{"compound": "Ti2NbAl8", "space_group": "Cm", "method": "r2SCAN+rVV10", "remark": "doubtful: it includes the strain energy of another functional's geometry", "E_mix (ref. Nb₃Al₈ and Ti₃Al₈, both C2/m) [meV/atom]": -6.008}